{"formula": "ordered Al0.75In0.25", "sg": "R-3m, no. 166", "case": "neutral indium on the aluminum site, under -1.5% of biaxial strain in the (111) plane, 36-atom cell, In-rich", "xc": "DFT (PBE)", "defect formation enthalpy ΔHf [eV]": 0.5}
{"formula": "GaAl3N4", "sg": "P-43m", "case": "neutral Ga vacancy, 32-atom cell", "xc": "DFT (PBEsol)", "mean radial shift ⟨Δr⟩ of the defect's first neighbours (negative if inward) [Å]": 0.164, "largest displacement magnitude among host-lattice atoms [Å]": 0.164}
{"formula": "TaPbS2", "sg": "P63/mmc", "case": "neutral S vacancy, 32-atom cell", "xc": "DFT (PBEsol)", "mean radial shift ⟨Δr⟩ of the defect's first neighbours (negative if inward) [Å]": -0.093, "largest displacement magnitude among host-lattice atoms [Å]": 1.490}
{"formula": "ordered GeTe0.75S0.25", "sg": "R3m, no. 160", "xc": "DFT (PBE)", "Hill-averaged shear modulus GH [GPa]": 21.33, "Hill-averaged Young's modulus [GPa]": 53.37, "C11 [GPa]": 79.27, "C12 [GPa]": 20.09, "C13 [GPa]": 25.74, "C33 [GPa]": 37.64}
{"formula": "AgAuBa2Bi2", "sg": "P-6m2, no. 187", "case": "(11-20) face, 10.0 Å film", "xc": "DFT (PBEsol)", "remark": "doubtful: it includes the strain energy of another functional's geometry", "surface energy σ [J/m^2]": 0.7}
{"formula": "24H-CdI2", "sg": "P3m1", "case": "sheet, 4 layers", "xc": "PBE0@PBE", "ionisation energy [eV]": 7.3}
{"formula": "Pt2Si", "sg": "Pnma", "xc": "DFT (PBE)", "near-Fermi-level density of states (DOS, window half-width ≈ 0.4 eV) [states/eV per atom]": 0.145}
{"formula": "O3-NaO2Sc", "case": "neutral missing oxygen atom, 28-atom cell, from the pure elements", "xc": "rev-vdW-DF2", "remark": "doubtful: it includes the strain energy of another functional's geometry", "defect formation enthalpy ΔHf [eV]": 7.1}
{"formula": "rock-salt zinc monoxide", "xc": "HSE06+D3(BJ)-ATM", "calculated maximum gap around the Fermi energy [eV]": 2.752, "calculated energy of the lowest unoccupied state relative to the highest occupied state [eV]": 2.752, "observed": "ZnO (wurtzite, P63mc): band gap 3.37 eV"}
{"formula": "Fe2PdPt", "sg": "Pmmm, no. 47", "xc": "DFT (LDA)", "remark": "doubtful: it includes the strain energy of another functional's geometry", "enthalpy of formation [eV/atom]": -0.1}
{"formula": "MoSeTe", "sg": "P63mc, no. 186", "case": "freestanding sheet, 3 layers", "xc": "DFT (r2SCAN)", "remark": "doubtful", "ionisation energy [eV]": 5.7}
{"formula": "ordered Zr0.5Ti0.5C", "sg": "Pmmn, no. 59", "case": "(010) face, 7.2 Å film", "xc": "DFT (PBEsol)", "surface energy σ [J/m^2]": 2.6}
{"formula": "rutile hafnium(IV) oxide", "case": "(001) face, 8.0 Å film", "xc": "HSE03", "CBM depth below vacuum [eV]": 1.8, "observed": "HfO2 (phase not stated): electron affinity 2.5 eV"}
{"formula": "As4CdGa4Se", "sg": "R3m, no. 160", "case": "(11-20) face, 6.2 Å film", "xc": "DFT (PBE)", "average distance from each atom to its closest neighbor [Å]": 2.482, "extent of the slab's atomic coordinates along the surface normal [Å]": 4.693, "shortest interatomic distance [Å]": 2.399}
{"formula": "rock-salt strontium monoxide", "sg": "Fm-3m, no. 225", "case": "(110) face, 3.6 Å film", "xc": "DFT (LDA)", "ionisation energy [eV]": 3.5}
{"formula": "ordered In0.5Ga0.5Se", "case": "zinc substituting for indium in a sheet, 1 in 8", "xc": "r2SCAN+rVV10", "remark": "doubtful", "ionisation energy [eV]": 5.5}